Computed values

Crystal  Space group  Method  ε_static (point-charge screening)
LiInW2O8  C2/c  r2SCAN  14.6
Cs2NaAgH4  I-4  r2SCAN  13.2
Cs2CaH4  I4/mmm  r2SCAN+rVV10  7.5